Calculated properties

compound, case, method, remark, result
monoclinic arsenic(III) telluride, "substitutional iodine impurity at the tellurium site (I_Te), 4i Wyckoff site, 3 As neighbours, mean distance 2.82 Å", r2SCAN+rVV10 with HSE06 band edges, a lower state may be missing; a further charge may be stable; this method missed its lab check, highest stable charge q 1 e; lowest stable defect charge state -1 e
"rupture of the Si–N linkage of Si(NH₂)₂F-NHSiH₃, a molecular model of silicon nitride, by F⁻ together with NH₄⁺ in aqueous medium", "associative reaction path, 1 M etchant as a preformed complex, 3 added explicit waters", r2SCAN-D4/SMD//B3LYP-D4, "this method missed its lab check; probably overstates the barrier, as another protonated group would leave first; ωB97M-V's Si-N barriers are far below those from measured etch rates", "activation free energy at 25 °C (largest rise from the reactants or any earlier minimum, on or off the pathway) 39.4 kJ/mol; log10 of the reaction rate per bond in 1/s from the Eyring equation at 25 °C with the preassociated etchant complex at 1 M 5.9"